DFT results

## K₃Se₄Ta (I4̄2m)
HSE06 results
mean electron effective mass: 1.01 m_e

## Hg₃Pb₃S₂Se₄ (Cm)
mBJ results
mean electron effective mass: 0.41 m_e

## ClEuF (P4/nmm)
r²SCAN results
mean electron effective mass: 0.70 m_e

## CdGe₃Se₂Te₂ (R3m)
r²SCAN results
mean electron effective mass: 0.17 m_e